DFT results

GFN1-xTB (tight binding) run on Al3Ga2NP4 (P1) finished: isotropic shear modulus μ (Hill approximation) = 39.65 GPa, Young's modulus (Voigt–Reuss–Hill average) = 100.6 GPa, highest Γ-point phonon frequency of the simulation cell = 431.0 cm⁻¹, formation energy referenced to the I-4 phases of Al5NP4 and Ga5NP4 = -60.15 meV atom⁻¹, Poisson's ratio (Voigt–Reuss–Hill average) = 0.269, Vickers hardness predicted by an empirical model = 5.987 GPa
rVV10 run on Te2AsPS (C2/m) finished: isotropic shear modulus μ (Hill approximation) = 22.40 GPa, Young's modulus (Voigt–Reuss–Hill average) = 56.21 GPa, highest Γ-point phonon frequency of the simulation cell = 276.9 cm⁻¹, Poisson's ratio (Voigt–Reuss–Hill average) = 0.254
PET-OMAD-S (machine-learned potential) run on Hf5ZrZn2P2 (Cm) finished: isotropic shear modulus μ (Hill approximation) = 51.36 GPa, Young's modulus (Voigt–Reuss–Hill average) = 134.6 GPa, highest Γ-point phonon frequency of the simulation cell = 440.7 cm⁻¹, formation energy referenced to the Cmcm phases of Zr3ZnP and Hf3ZnP = -0.047 meV atom⁻¹, Poisson's ratio (Voigt–Reuss–Hill average) = 0.311, aggregate compressional wave velocity V_P = 4.242 km s⁻¹
PET-OMat-S (machine-learned potential) run on GaAl4Ni18Si (I4/mmm) finished: isotropic shear modulus μ (Hill approximation) = 84.23 GPa, Young's modulus (Voigt–Reuss–Hill average) = 220.1 GPa, highest Γ-point phonon frequency of the simulation cell = 343.5 cm⁻¹, formation energy referenced to the P4/mmm phases of Ni9Al2Si and Ni9Al2Ga = 1.582 meV atom⁻¹, Poisson's ratio (Voigt–Reuss–Hill average) = 0.307, aggregate compressional wave velocity V_P = 6.216 km s⁻¹
PET-OMat-S (machine-learned potential) run on Ti3ZrC2S2 (P3m1) finished: isotropic shear modulus μ (Hill approximation) = 124.4 GPa, Young's modulus (Voigt–Reuss–Hill average) = 301.2 GPa, elastic constant C11 = 317.2 GPa, elastic constant C12 = 83.24 GPa, elastic constant C13 = 112.5 GPa, elastic constant C33 = 314.1 GPa
hybrid DFT (HSE06) run on Au3Al3Se5S (Cm) finished: isotropic shear modulus μ (Hill approximation) = 25.02 GPa, Young's modulus (Voigt–Reuss–Hill average) = 67.10 GPa, formation energy referenced to the R-3m phases of AuAlS2 and AuAlSe2 = 7.129 meV atom⁻¹, Poisson's ratio (Voigt–Reuss–Hill average) = 0.341, aggregate compressional wave velocity V_P = 3.905 km s⁻¹, polycrystalline shear wave velocity = 1.919 km s⁻¹
PET-OMat-S (machine-learned potential) run on PdNi3Co4Fe2 (P1) finished: isotropic shear modulus μ (Hill approximation) = 73.35 GPa, Young's modulus (Voigt–Reuss–Hill average) = 191.6 GPa, highest Γ-point phonon frequency of the simulation cell = 280.1 cm⁻¹, formation energy referenced to the C2/m phases of FeCo2Ni2 and FeCo2Pd2 = 10.85 meV atom⁻¹, Poisson's ratio (Voigt–Reuss–Hill average) = 0.306, aggregate compressional wave velocity V_P = 5.372 km s⁻¹
PET-OMAD-S (machine-learned potential) run on GaCuPdCa (R3m) finished: isotropic shear modulus μ (Hill approximation) = 25.05 GPa, Young's modulus (Voigt–Reuss–Hill average) = 64.84 GPa, elastic constant C11 = 134.7 GPa, elastic constant C12 = 62.73 GPa, elastic constant C13 = 22.65 GPa, elastic constant C33 = 54.48 GPa
hybrid DFT (HSE06) run on CdZnSr4Ge4O2S12 (P-4) finished: isotropic shear modulus μ (Hill approximation) = 20.81 GPa, Young's modulus (Voigt–Reuss–Hill average) = 54.00 GPa, formation energy referenced to the P-421m phases of Sr2ZnGe2OS6 and Sr2CdGe2OS6 = 0.991 meV atom⁻¹, Poisson's ratio (Voigt–Reuss–Hill average) = 0.298, aggregate compressional wave velocity V_P = 4.488 km s⁻¹, polycrystalline shear wave velocity = 2.408 km s⁻¹
DFT (PBEsol) run on In2CdGeAs4 (I-42m) finished: isotropic shear modulus μ (Hill approximation) = 27.75 GPa, Young's modulus (Voigt–Reuss–Hill average) = 71.99 GPa, elastic constant C11 = 84.73 GPa, elastic constant C12 = 46.45 GPa, elastic constant C13 = 47.38 GPa, elastic constant C33 = 80.39 GPa
MACE-MPA-0 (machine-learned potential) run on MoZnO4 (C2/c) finished: isotropic shear modulus μ (Hill approximation) = 31.20 GPa, Young's modulus (Voigt–Reuss–Hill average) = 82.37 GPa, highest Γ-point phonon frequency of the simulation cell = 847.5 cm⁻¹, Poisson's ratio (Voigt–Reuss–Hill average) = 0.320, aggregate compressional wave velocity V_P = 4.793 km s⁻¹, polycrystalline shear wave velocity = 2.466 km s⁻¹
PET-OMAD-S (machine-learned potential) run on AlCuAgTi (P4mm) finished: isotropic shear modulus μ (Hill approximation) = 56.24 GPa, Young's modulus (Voigt–Reuss–Hill average) = 145.7 GPa, elastic constant C11 = 175.9 GPa, elastic constant C12 = 88.78 GPa, elastic constant C13 = 94.34 GPa, elastic constant C33 = 163.4 GPa
SevenNet-0 (machine-learned potential) run on La4Ag2As4SO (Cm) finished: isotropic shear modulus μ (Hill approximation) = 20.00 GPa, Young's modulus (Voigt–Reuss–Hill average) = 53.82 GPa, highest Γ-point phonon frequency of the simulation cell = 377.6 cm⁻¹, Poisson's ratio (Voigt–Reuss–Hill average) = 0.345, aggregate compressional wave velocity V_P = 3.687 km s⁻¹, polycrystalline shear wave velocity = 1.791 km s⁻¹
PET-OMAD-S (machine-learned potential) run on ScYCTe (P6_3mc) finished: isotropic shear modulus μ (Hill approximation) = 58.90 GPa, Young's modulus (Voigt–Reuss–Hill average) = 146.5 GPa, elastic constant C11 = 159.4 GPa, elastic constant C12 = 52.83 GPa, elastic constant C13 = 66.36 GPa, elastic constant C33 = 169.7 GPa
hybrid DFT (HSE06) run on PbZrCaSrO6 (R3) finished: isotropic shear modulus μ (Hill approximation) = 68.65 GPa, Young's modulus (Voigt–Reuss–Hill average) = 177.3 GPa, elastic constant C11 = 260.6 GPa, elastic constant C12 = 119.4 GPa, elastic constant C13 = 89.22 GPa, elastic constant C33 = 184.3 GPa
DFT (PBEsol) run on ordered HgSe0.5S0.5 (Cm) finished: isotropic shear modulus μ (Hill approximation) = 14.47 GPa, Young's modulus (Voigt–Reuss–Hill average) = 39.89 GPa, highest Γ-point phonon frequency of the simulation cell = 258.1 cm⁻¹, formation energy referenced to the P63mc phases of HgSe and HgS = 5.408 meV atom⁻¹, Poisson's ratio (Voigt–Reuss–Hill average) = 0.378, aggregate compressional wave velocity V_P = 3.067 km s⁻¹
PET-OMat-S (machine-learned potential) run on AlCu6Y2 (P-3m1) finished: isotropic shear modulus μ (Hill approximation) = 22.10 GPa, Young's modulus (Voigt–Reuss–Hill average) = 61.50 GPa, elastic constant C11 = 121.2 GPa, elastic constant C12 = 69.96 GPa, elastic constant C13 = 86.39 GPa, elastic constant C33 = 129.1 GPa
PET-OMAD-S (machine-learned potential) run on Zn3AuAgRh (I4/mmm) finished: isotropic shear modulus μ (Hill approximation) = 41.07 GPa, Young's modulus (Voigt–Reuss–Hill average) = 111.8 GPa, highest Γ-point phonon frequency of the simulation cell = 237.9 cm⁻¹, formation energy referenced to the P4/mmm phases of RhAu2Zn3 and RhAg2Zn3 = -14.27 meV atom⁻¹, Poisson's ratio (Voigt–Reuss–Hill average) = 0.361, aggregate compressional wave velocity V_P = 4.040 km s⁻¹
MACE-MPA-0 (machine-learned potential) run on PdNi5Co6Fe4 (P1) finished: isotropic shear modulus μ (Hill approximation) = 79.71 GPa, Young's modulus (Voigt–Reuss–Hill average) = 207.7 GPa, highest Γ-point phonon frequency of the simulation cell = 275.9 cm⁻¹, Poisson's ratio (Voigt–Reuss–Hill average) = 0.303, aggregate compressional wave velocity V_P = 5.675 km s⁻¹, polycrystalline shear wave velocity = 3.017 km s⁻¹
DFT (PBEsol) run on Al2Ni2Co (I4/mmm) finished: isotropic shear modulus μ (Hill approximation) = 94.65 GPa, Young's modulus (Voigt–Reuss–Hill average) = 243.6 GPa, elastic constant C11 = 265.3 GPa, elastic constant C12 = 147.2 GPa, elastic constant C13 = 159.6 GPa, elastic constant C33 = 253.3 GPa
SevenNet-l3i5 (machine-learned potential) run on Cs3AlGa2Bi3H3 (R3) finished: isotropic shear modulus μ (Hill approximation) = 6.58 GPa, Young's modulus (Voigt–Reuss–Hill average) = 16.55 GPa, highest Γ-point phonon frequency of the simulation cell = 1572 cm⁻¹, formation energy referenced to the P3m1 phases of CsGaBiH and CsAlBiH = -0.498 meV atom⁻¹, Poisson's ratio (Voigt–Reuss–Hill average) = 0.257, aggregate compressional wave velocity V_P = 1.984 km s⁻¹
EAM (force field) run on MgTiAuAg (F-43m) finished: isotropic shear modulus μ (Hill approximation) = 22.46 GPa, Young's modulus (Voigt–Reuss–Hill average) = 63.22 GPa, elastic constant C11 = 119.2 GPa, elastic constant C12 = 110.5 GPa, elastic constant C44 = 55.91 GPa, Poisson's ratio (Voigt–Reuss–Hill average) = 0.407
MACE-MPA-0 (machine-learned potential) run on GaCoFe (I4mm) finished: isotropic shear modulus μ (Hill approximation) = 53.99 GPa, Young's modulus (Voigt–Reuss–Hill average) = 145.3 GPa, elastic constant C11 = 170.0 GPa, elastic constant C12 = 138.9 GPa, elastic constant C13 = 152.9 GPa, elastic constant C33 = 201.1 GPa
DFT (r2SCAN) run on Cs3RbBr4F4 (Amm2) finished: isotropic shear modulus μ (Hill approximation) = 7.77 GPa, Young's modulus (Voigt–Reuss–Hill average) = 20.69 GPa, formation energy referenced to the I4/mmm phases of RbBrF and CsBrF = 5.489 meV atom⁻¹, Poisson's ratio (Voigt–Reuss–Hill average) = 0.332, aggregate compressional wave velocity V_P = 2.755 km s⁻¹, polycrystalline shear wave velocity = 1.383 km s⁻¹